According to HSEsol+SOC, Ba2Si3O8 (No. 4) (+0.75% (001) biaxial strain) has a me* of 0.46 m_e.